Task: estimate the transition-state theory on optB88-vdW//r2SCAN+rVV10 result for HfI4 adsorbed on a full inhibitor layer of bis(dimethylamino)dimethylsilane (bound by SiMe2(NMe2)2 + H* → SiC4H12N* + C2H7N; 1.7 per nm²), less one molecule per cell, on amorphous HfO₂ with 6.7 OH/nm² (supercell area of 1.19 nm²) (remark: not checked against measurements; one patch of a glass that a learned potential made; with estimated vibrations).
Answer: log10 of the molecular desorption rate constant in s⁻¹ at 150 °C 2.3, log10 of the molecular desorption rate constant in s⁻¹ at 250 °C 5.5 and log10 of the molecular desorption rate constant in s⁻¹ at 350 °C 7.6

Q: What does transition-state theory on optB88-vdW//r2SCAN+rVV10 give for trimethylgallium adsorbed on a full inhibitor layer of butanethiol (bound by BuSH → C4H9S* + ½ H2; 5.6 per nm²), less one molecule per cell, on bare TiN(100) (1.78 nm² cell) (remark: not checked against measurements; the reference layer relaxed to a lower form; with estimated vibrations)?
A: The log10 of the molecular desorption rate constant in s⁻¹ at 150 °C is 11.0, the log10 of the molecular desorption rate constant in s⁻¹ at 250 °C is 12.0 and the log10 of the molecular desorption rate constant in s⁻¹ at 350 °C is 12.7.

Q: What does transition-state theory on rev-vdW-DF2//r2SCAN+rVV10 give for H2 adsorbed on a full inhibitor layer of 3-hexyne (bound by hexyne → C6H9* + ½ H2; 3.4 per nm²) on bare Co(0001) surface (supercell area of 1.47 nm²) (remark: r2SCAN+rVV10 missed its lab check on layers' densities and losses)?
A: The log10 of the molecular desorption rate constant in s⁻¹ at 150 °C is 12.3, the log10 of the molecular desorption rate constant in s⁻¹ at 250 °C is 12.2, the log10 of the molecular desorption rate constant in s⁻¹ at 350 °C is 12.2 and the log10 of the molecular desorption rate constant in s⁻¹ at 450 °C is 12.1.

Q: What does transition-state theory on rev-vdW-DF2//r2SCAN+rVV10 give for tricarbonyl(trimethylenemethane)ruthenium adsorbed on a full inhibitor layer of aniline (bound by aniline → C6H6N* + ½ H2; 3.7 per nm²), less one molecule per cell, on bare Cu(110) surface (supercell area of 1.08 nm²) (remark: not checked against measurements; with estimated vibrations)?
A: The log10 of the molecular desorption rate constant in s⁻¹ at 150 °C is 12.3.

Q: What does transition-state theory on rev-vdW-DF2//r2SCAN+rVV10 give for triethylaluminium adsorbed on a full inhibitor layer of butanethiol (bound by BuSH → C4H9S* + ½ H2; 6.1 per nm²), less one molecule per cell, on bare W(110) (1.48 nm² cell) (remark: not checked against measurements; its electronic state is in doubt; the reference layer relaxed to a lower form; with estimated vibrations)?
A: The log10 of the molecular desorption rate constant in s⁻¹ at 150 °C is 12.8.

Task: estimate the transition-state theory on optB88-vdW//r2SCAN+rVV10 result for isopropoxodimethylaluminium adsorbed on a full inhibitor layer of (dimethylamino)trimethylsilane (bound by SiMe3(NMe2) + H* → SiC3H9* + C2H7N; 2.7 per nm²) on amorphous Al₂O₃ with 7.2 OH/nm² (supercell area of 1.11 nm²) (remark: not checked against measurements; one patch of a glass that a learned potential made; the slab has a lower form; with estimated vibrations).
Answer: log10 of the molecular desorption rate constant in s⁻¹ at 150 °C 5.9, log10 of the molecular desorption rate constant in s⁻¹ at 250 °C 8.9 and log10 of the molecular desorption rate constant in s⁻¹ at 350 °C 11.0

Q: What does transition-state theory on optB88-vdW//r2SCAN+rVV10 give for tetrakis(dimethylamido)hafnium adsorbed on a full inhibitor layer of (3-aminopropyl)triethoxysilane (bound by APTES → SiC9H22NO3* + H*; 1.7 per nm²), less one molecule per cell, on amorphous Si₃N₄, surface groups: 4.3 NH₂/nm² + 4.3 NH/nm² (supercell area of 1.16 nm²) (remark: not checked against measurements; one patch of a glass that a learned potential made; the slab has a lower form; with estimated vibrations)?
A: The log10 of the molecular desorption rate constant in s⁻¹ at 150 °C is 11.4.

Q: What does transition-state theory on r2SCAN+rVV10 give for bis(N,N'-diisopropylacetamidinato)cobalt adsorbed on a full inhibitor layer of (dimethylamino)trimethylsilane (bound by SiMe3(NMe2) + H* → SiC3H9* + C2H7N; 2.8 per nm²), less one molecule per cell, on amorphous SiO₂ with 4.1 OH/nm² (supercell area of 1.45 nm²) (remark: not checked against measurements; one patch of a glass that a learned potential made; the slab has a lower form; with estimated vibrations)?
A: The log10 of the molecular desorption rate constant in s⁻¹ at 150 °C is 11.5.

Q: What does transition-state theory on r2SCAN+rVV10 give for H2 adsorbed on hydroxylated monoclinic ZrO2(-111), with 4.5 bridging OH per nm², carrying the product of O-H* + Ru(EtCp)(NC4H4) → O-Ru(EtCp)* + pyrrole (supercell area of 1.33 nm²) (remark: not checked against measurements; the precursor's own reaction is doubtful)?
A: The log10 of the molecular desorption rate constant in s⁻¹ at 150 °C is 12.9.

Q: What does transition-state theory on rev-vdW-DF2//r2SCAN+rVV10 give for tetrakis(ethylmethylamido)hafnium adsorbed on H-terminated 4H-SiC(0001) (one H per surface Si atom) (supercell area of 1.56 nm²) (remark: not checked against measurements; on the hexagonally stacked one of this polytype's two terraces)?
A: The log10 of the molecular desorption rate constant in s⁻¹ at 150 °C is 12.7.

Task: estimate the transition-state theory on rev-vdW-DF2//r2SCAN+rVV10 result for bis(cyclopentadienyl)dimethylhafnium adsorbed on a full inhibitor layer of (dimethylamino)trimethylsilane (bound by SiMe3(NMe2) → SiC5H14N* + ½ H2; 1.9 per nm²) on bare Ru(0001) surface (supercell area of 1.57 nm²) (remark: not checked against measurements; with estimated vibrations).
Answer: log10 of the molecular desorption rate constant in s⁻¹ at 150 °C 12.8

Q: What does transition-state theory on rev-vdW-DF2//r2SCAN+rVV10 give for H2 adsorbed on Cu2O(100) with 5.6 bridging OH per nm² (a model of copper's native oxide), carrying the product of O-H* + Mo(NtBu)2(NMe2)2 → O-Mo(NtBu)2(NMe2)* + HNMe2 (supercell area of 1.43 nm²) (remark: not checked against measurements)?
A: The log10 of the molecular desorption rate constant in s⁻¹ at 450 °C is 13.2.